DFT results

| formula | symmetry | system | method | result |
|---|---|---|---|---|
| ordered Mg₀.₅Zn₀.₅S(110) surface | I4̄2d | 5.9 Å film | GGA-PBEsol | electron affinity 3.28 eV |
| NbW₂Mo₄ intermetallic | Fmmm | (110) facet, 3.9 Å film | r2SCAN meta-GGA | work function 4.15 eV |
| strontium hafnium tin oxide Sr₂HfSnO₆ | I4/m | (100) facet, 5.7 Å film | r2SCAN meta-GGA | ionization energy 5.63 eV |
| niobium cobalt arsenide NbCoAs | Pnma | (010) facet, 5.6 Å film | r2SCAN meta-GGA | density of states within about 0.2 eV of the Fermi level 0.872 states/eV per atom |